P substituting for N in Ca3MgN in Pm-3m (1 in 7) was studied in HISS, where its electronic DOS in a window of about ±0.4 eV centered on the Fermi energy equals 0.472 states/eV per atom.